First-principles data

With PBEsol, we obtain for aluminium niobate (F-43m) an electron effective mass of 2.30 m₀.
With PBEsol, we obtain for AlIrW6 (Pm-3) a V/N of 15 Å³ per atom.